Crystal	Symmetry	System	measured	Functional	Remark	Workfunction [eV]
intermetallic MgNi2In4(10-11)	#166	film thickness 7.4 Å	-	HSE06 hybrid DFT	-	4.00
rutile VO2	P42/mnm	(110) surface, 9.6 Å film	VO2 (P21/c): work function = 4.81 eV	vdW-DF2	-	5.69
Au3Cu	P63/mmc	(0001) surface, 11.7 Å film	-	HSE06 hybrid DFT	-	5.10
intermetallic Sc4AgCu2Ga(10-10)	#166	film thickness 5.4 Å	-	vdW-DF2	-	3.14
yttrium copper oxide Y2Cu2O5	#12	(100) surface, film thickness 17.2 Å	-	HSE06 hybrid DFT	doubtful	4.92
IrRh2	I41/amd	(001) surface, 22.8 Å film	-	TM	-	5.36
niobium tungsten molybdenum sulfide NbW2Mo2S10	-	neutral S-site vacancy (next to 2 Mo and 1 W) in a sheet, 30-site supercell	-	r2SCAN meta-GGA	doubtful	5.84
hafnium titanium telluride Hf2TiTe6	-	neutral Ti-on-Te antisite defect (next to 3 Hf) in a sheet, 27-site supercell	-	HSE06 hybrid DFT	doubtful	4.61
intermetallic Ba2Au5Ga(100)	#107	film thickness 16.3 Å	-	GGA-PBEsol	-	3.90
intermetallic TiCo3(100)	#139	film thickness 7.1 Å	-	GGA-PBEsol	-	4.37
CaFe2SiP	-	(100) film, about 8 Å thick, with Y for the outermost Ca	-	HSE06 hybrid DFT	doubtful: the cells may differ in a second way, such as a distortion that only some of them made, so their differences needn't come from the stated change	4.00
intermetallic Ba2In6Sn(11-20)	#164	film thickness 13.5 Å	-	r2SCAN meta-GGA	-	3.71
LaRh2B2N(100)	#139	film thickness 7.7 Å	-	HSE06 hybrid DFT	doubtful: this k-mesh is coarse for a metal	3.80
molybdenum rhenium selenide MoReSe4	#59	atomically thin sheet, number of layers: 1	-	MS-PBEl	-	4.25
intermetallic NbCu2(11-20)	#191	film thickness 6.4 Å	-	mBEEF	-	4.73
intermetallic Zr3Ti2Zn	-	film, in (110) orientation,, roughly 9 angstroms thick	-	HSE12s	-	3.95
Fe8N	I4/mmm	(101) surface, 12.4 Å film	-	GGA-PBEsol	-	4.96
intermetallic AuAg2In(100)	#119	film thickness 6.3 Å	-	r2SCAN+rVV10+SOC	-	4.39
intermetallic RhNi4(101)	#87	film thickness 9.0 Å	-	HSE06 hybrid DFT	doubtful: the cells may be in different spin or electronic states, so their differences needn't come from the stated change	4.30
chromium zinc carbide Cr2ZnC	#166	(11-20) surface, film thickness 4.2 Å	-	r2SCAN meta-GGA	-	3.97
Ti3Ni3GeSi2	-	film, in (10-10) orientation,, approximately 10 Å thick, indexed in the ordered unit cell, with Pb on the outermost Si sites	-	optB88-vdW	-	3.73
LuH2Br	-	neutral H-site vacancy (10-fold site) in a sheet, 32-site supercell	-	GGA-PBEsol	doubtful	4.06
intermetallic Au5Cu(10-10)	#189	film thickness 17.0 Å	-	optB88-vdW	-	5.36
magnesium tin arsenide MgSn2As2	#166	(11-20) surface, film thickness 4.0 Å	-	GGA-PBEsol	-	4.48
TaPtSe3Te	#8	atomically thin sheet, number of layers: 1	-	rev-vdW-DF2	doubtful	4.34
intermetallic AuPb3(110)	#121	film thickness 8.5 Å	-	HSE06 hybrid DFT	-	3.62
intermetallic CaSc4Pd5	-	film, in (110) orientation,, approximately 9 Å thick, indexed in the ordered unit cell, with Sr on the outermost Ca sites	-	r2SCAN meta-GGA	-	3.20
Ti5Sb3	I4/mcm	(101) surface, 9.6 Å film	-	MS-B86bl	-	3.90
intermetallic RhPd4Ni4	-	film, in (100) orientation,, approximately 8 Å thick, indexed in the unit cell of the ordered structure	-	GGA-PBEsol	-	4.76
BaAuGa	P213	(001) surface, 10.4 Å film	-	HISS	-	2.77
Pd4Au3Sn	I4/mmm	(100) surface, 10.4 Å film	-	GGA-PBEsol	-	4.95
calcium platinum germanide CaPtGe	#14	(001) surface, film thickness 7.0 Å	-	r2SCAN+SOC	-	3.85